HSE06 predicts that cation–anion codoped Pca2₁ ZrO2 (Nb on 3.12% of cation sites, N on 1.56% of anion sites) (stress-free, Zr31NbO63N SQS supercell, one configuration) (remark: not checked against measurements) has a cell length a of 5.268 angstrom, a b-axis lattice constant of 5.051 angstrom and a c-axis length of 5.081 angstrom.
PBEsol gives perovskite-type CaTiO3 ((110) layer biaxially strained by 0%, P-1 space group, pseudocubic a axis no longer than b) (remark: not checked against measurements) an a-axis length of 3.796 angstrom, a b-axis length of 3.809 angstrom, a cell length c of 3.804 angstrom, a volume per formula unit of 55.00 Å³, an average cation–anion–cation bond angle between linked octahedra of 153.9 deg and a maximum deviation from 90° of the angles between lattice vectors of 0.5 deg.
LDA gives polar orthorhombic (Pca21) HfO2 with Nd on 6.25% of the cation sites and compensating vacancies on 1.56% of the O sites ((111) film at -2% biaxial strain, one quasi-random Hf30Nd2O63 cell) (remark: not checked against measurements) a cell length a of 5.159 angstrom, a b-axis lattice constant of 4.977 angstrom and a c-axis length of 5.026 angstrom.
LDA predicts that zinc blende Al0.67Sc0.33N with Mg on 8.33% of the cation sites and O on 8.33% of the anion sites (stress-free, one quasi-random Al28Sc16Mg4N44O4 cell) (remark: not checked against measurements) has a cell length a of 4.513 angstrom.
LDA gives Y/F co-substituted anatase TiO2 with 1 Y on the Ti sublattice and 1 F on the O sublattice per 16 f.u. (lowest-energy configuration found, zero stress, space group Pm, axes of the ideal anatase cell with a ≤ b) (remark: not checked against measurements; its symmetry isn't settled) an a-axis length of 3.746 angstrom, a b-axis length of 3.767 angstrom, a cell length c of 9.696 angstrom, a volume per formula unit of 34.20 Å³ and a maximum deviation from 90° of the angles between lattice vectors of 0.1 deg.
r2SCAN predicts that NaCl-type AlN with 33.3% Mg and 16.7% V substitution on the cation sublattice (stress-free, Al24Mg16V8N48 SQS supercell, one configuration) (remark: not checked against measurements) has a cell length a of 4.157 angstrom.
HSE06 gives Sc-doped wurtzite GaN with Sc on 58.3% of cation sites (stress-free, Sc28Ga20N48 SQS supercell, one configuration) a cell length a of 3.443 angstrom and a c-axis length of 4.994 angstrom.
r²SCAN+rVV10 predicts that zincblende Zn0.67Mg0.33O with 8.33% Be cation substitution (stress-free, Zn28Mg16Be4O48 SQS supercell, one configuration) (remark: not checked against measurements) has a cell length a of 4.477 angstrom.
r²SCAN+rVV10 gives zinc blende AlN with B on 6.25% of the cation sites (stress-free, one quasi-random Al45B3N48 cell) (remark: not checked against measurements) a cell length a of 4.321 angstrom.
LDA gives charge-compensated Y/Ti co-doped polar orthorhombic Hf0.5Zr0.5O2 (Pca2_1) with Y on 6.25% and Ti on 3.12% of cation sites and vacancies on 1.56% of O sites (stress-free, Zr15Hf14Y2TiO63 SQS supercell, one configuration) (remark: not checked against measurements) a cell length a of 5.192 angstrom, a b-axis lattice constant of 5.018 angstrom and a c-axis length of 5.039 angstrom.
r2SCAN predicts that rock salt Al0.75Sc0.25N with Be on 12.5% of the cation sites and compensating vacancies on 4.17% of the N sites (stress-free, one quasi-random Al30Sc12Be6N46 cell) (remark: not checked against measurements) has a cell length a of 4.190 angstrom.
PBEsol predicts that layered hexagonal phase of AlN with a gadolinium cation fraction of 16.7%, constrained to stay flat (film constrained in plane to the (0001) net of the wurtzite phase, equibiaxial strain +3%, alloy modeled by one Al40Gd8N48 SQS) (remark: not checked against measurements) has a cell length a of 3.331 angstrom and a c-axis length of 4.528 angstrom.